Calculated properties

Compound, Space group, measured, Theory, Result
monoclinic BaSrIn2O5, Cc, -, GGA-PBE, polycrystalline shear modulus in the Voigt-Reuss-Hill approximation 39.98 GPa; Young's modulus E in the Hill approximation 104.9 GPa
trigonal In3NP2, P3m1, -, GGA-PBEsol, polycrystalline shear modulus in the Voigt-Reuss-Hill approximation 30.98 GPa; Young's modulus E in the Hill approximation 81.96 GPa; stiffness matrix element C11 120.0 GPa; stiffness matrix element C12 53.93 GPa; stiffness matrix element C13 49.54 GPa; stiffness matrix element C33 150.5 GPa
cubic RbCaF3, -, "shear modulus = 27.28 GPa (perovskite, 298 K, Hill average of measured single-crystal constants, ultrasonic pulse), Poisson's ratio = 0.27 (perovskite, 298 K, Hill average of measured single-crystal constants, ultrasonic pulse)", PET-OMat-S (machine-learned potential), polycrystalline shear modulus in the Voigt-Reuss-Hill approximation 26.05 GPa; Young's modulus E in the Hill approximation 66.12 GPa; stiffness matrix element C11 99.58 GPa; stiffness matrix element C12 21.75 GPa; stiffness matrix element C44 19.81 GPa; ν_H 0.269
trigonal CdHgZnS3, P3m1, -, PBE+D3(BJ), polycrystalline shear modulus in the Voigt-Reuss-Hill approximation 18.09 GPa; Young's modulus E in the Hill approximation 49.48 GPa; stiffness matrix element C11 87.70 GPa; stiffness matrix element C12 46.66 GPa; stiffness matrix element C13 46.40 GPa
h-ScN, P63/mmc, -, r2SCAN meta-GGA, polycrystalline shear modulus in the Voigt-Reuss-Hill approximation 75.14 GPa; Young's modulus E in the Hill approximation 196.8 GPa; ν_H 0.309
Ga2AlP3, I-4m2, -, GFN1-xTB (tight binding), polycrystalline shear modulus in the Voigt-Reuss-Hill approximation 38.57 GPa; Young's modulus E in the Hill approximation 97.60 GPa; stiffness matrix element C11 127.5 GPa; stiffness matrix element C12 28.93 GPa; stiffness matrix element C13 51.73 GPa; stiffness matrix element C33 103.9 GPa
cubic PbTiO3, -, "C11 = 234 GPa (cubic paraelectric, 783 K), C44 = 62 GPa (cubic paraelectric, 783 K); PbTiO3 (P4mm): Young's modulus = 81 GPa (298 K)", SevenNet-0 (machine-learned potential), polycrystalline shear modulus in the Voigt-Reuss-Hill approximation 83.92 GPa; Young's modulus E in the Hill approximation 216.2 GPa; stiffness matrix element C11 279.8 GPa; stiffness matrix element C12 115.1 GPa; stiffness matrix element C44 85.00 GPa
cubic B4PN3, P-43m, -, PET-OMAD-S (machine-learned potential), polycrystalline shear modulus in the Voigt-Reuss-Hill approximation 238.6 GPa; Young's modulus E in the Hill approximation 557.4 GPa; stiffness matrix element C11 533.1 GPa; stiffness matrix element C12 153.7 GPa; stiffness matrix element C44 278.1 GPa; ν_H 0.168